Calculated properties

Crystal & Symmetry & Case & Method & Remark & Electron affinity [eV] & experimental value \\
\hline
ZnCdMgO3(11-20) surface & P3m1 & 7.8 Å thick film & DFT (r2SCAN) & - & 4.63 & - \\
ordered Sc0.6In0.4N(110) surface & C2/m & 9.1 Å thick film & DFT (r2SCAN) & - & 3.10 & - \\
strontium monoxide & - & slab model of the (001) surface, ca. 13 Å thick & DFT (PBEsol) & - & 1.07 & - \\
NbScC2(10-10) surface & R-3m & 3.7 Å thick film & DFT (PBEsol) & - & 3.44 & - \\
ordered W0.5Mo0.5Te2 & - & 2D form & rev-vdW-DF2 & - & 3.82 & - \\
OsCaSrH6(110) surface & F-43m & 10.4 Å thick film & PW91 & - & 2.13 & - \\
SnGeBi2Sb2Te8 & - & sheet & DFT (PBE) & doubtful & 4.25 & - \\
zinc-blende cadmium(II) telluride(110) surface & - & 9.4 Å thick film & PBE+D3(BJ) & - & 3.91 & CdTe (F-43m): electron affinity = 4.28 eV (p-type) \\